First-principles data

Calculations on the gas-phase reaction SiHBr3 → SiHBr2 + Br with RPBE//PBE0-D3(BJ) (remark: not checked against measurements) yield a reaction enthalpy at 298 K of 333.8 kJ/mol. With B3LYP-D4/C-PCM with no outer waters, we obtain for the aqueous species SiO(C$_2$H$_5$O$_2$)(OH)$_2$⁻ (tetrahedral, singlet, ligand bound by 1 alcohol O, protonated at alcohol O; ligand, in any protonation state: ethylene glycol) a highest harmonic wavenumber of 3817 cm-1. With HSE06-D3(BJ)//r2SCAN+rVV10, we obtain for the reaction O-H* + SiHCl3 → O-SiHCl2* + HCl on methylated amorphous SiO$_2$ with 2.8 Si-CH$_3$/nm² and 1.4 OH/nm² (model of SiOCH) (supercell area of 1.45 nm²) (remark: r2SCAN+rVV10 missed its lab check on barriers; a higher saddle may lie on the way; one patch of a glass that a learned potential made; the slab may have a lower form) an activation barrier (from the adsorbed state) of 0.96 eV and a transition-state energy (relative to the separated reactants) of 0.33 eV. Calculations on rhombohedral lithium metatantalate [R3c] (LiNbO$_3$-type crystal, [2$\bar{1}$$\bar{1}$0] tensile test, cell otherwise free to relax) with DFT (r2SCAN) yield a transverse strain (perpendicular to the load and to [01-10], at 1% tensile strain) of -0.3 %, a transverse strain (perpendicular to the load and to [01-10], at 2.5% tensile strain) of -0.6 %, a transverse strain (perpendicular to the load and to [01-10], at 5% tensile strain) of -1.2 %, a transverse strain (perpendicular to the load and to [01-10], at 7.5% tensile strain) of -1.5 %, a transverse strain (perpendicular to the load and to [01-10], at 8.1% tensile strain) of -1.5 % and a transverse strain (perpendicular to the load and to [01-10], at 8.8% tensile strain) of -1.5 %.